DFT results

Within r2SCAN, TiAl2Ge in Cmcm is found to have a heat of formation of -0.2 eV/atom.
Within r2SCAN, CaNi4Sb2 in I4/mcm is found to have a heat of formation of -0.4 eV/atom.
Within r2SCAN+rVV10, CdZnSeS in I212121 is found to have a heat of formation of -0.8 eV/atom.
Within r2SCAN, Ti3Nb2N6 in P-3m1 is found to have a heat of formation of -1.5 eV/atom.
Mn3V3O8 in P-1 was studied in r2SCAN, where its heat of formation equals -2.4 eV/atom.
Within r2SCAN, Fe2As in R-3m is found to have a heat of formation of 0.0 eV/atom.
Within r2SCAN+rVV10, CsBiO2 in C2/c is found to have a heat of formation of -1.5 eV/atom.
Nb3As in Pm-3n was studied in r2SCAN, where its heat of formation equals -0.4 eV/atom.
Within HSE06, Sr2Mo3O8 in R3m is found to have a heat of formation of -2.3 eV/atom.
Ca7SnGe12O32 in Cm was studied in HSE06, where its heat of formation equals -2.1 eV/atom.
Within r2SCAN+rVV10, AgCrTe2 in R-3m is found to have a heat of formation of -0.3 eV/atom.
Zr2NbSi2 in C2/m was studied in r2SCAN, where its heat of formation equals -0.8 eV/atom.
RbGaC9Te2 in Fmmm was studied in r2SCAN, where its heat of formation equals -0.2 eV/atom.
BaGe2 in P4332 was studied in r2SCAN, where its heat of formation equals -0.6 eV/atom.
Within r2SCAN, Rb3LaIrO6 in P63/mmc is found to have a heat of formation of -1.8 eV/atom.
SrCa2SiO5 in R3m was studied in r2SCAN, where its heat of formation equals -3.2 eV/atom.
Pr3SbSe3 in R3c was studied in r2SCAN, where its heat of formation equals -2.0 eV/atom.
NbRh3Ga2 in P21/m was studied in r2SCAN, where its heat of formation equals -0.7 eV/atom.
Within r2SCAN, Ba2Nb2O5N in Cmcm is found to have a heat of formation of -2.8 eV/atom.
CsPa3O2N4 in P-3m1 was studied in r2SCAN, where its heat of formation equals -2.3 eV/atom.
Within r2SCAN, ThTiN2 in Pmmn is found to have a heat of formation of -1.8 eV/atom.
Within r2SCAN, HfFeCo2 in P4/mmm is found to have a heat of formation of -0.2 eV/atom.
Ag5AlTe4 in P1 was studied in r2SCAN+rVV10, where its heat of formation equals -0.1 eV/atom.
Within r2SCAN+U, K8FeW3O16 in P2/m is found to have a heat of formation of -2.1 eV/atom.